## orthorhombic Ca3PbSe4 (Pmmm, no. 47)
HSEsol results
theoretical VBM–CBM gap: 2.32 eV

## rhombohedral B2BiO6Sc (R-3, no. 148)
r²SCAN+rVV10 results
theoretical VBM–CBM gap: 4.19 eV

## orthorhombic Ca3MoO6 (Cmc21, no. 36)
HSE results
theoretical VBM–CBM gap: 2.83 eV

## SrAg2SnS4 (I222)
HSE results
theoretical VBM–CBM gap: 1.11 eV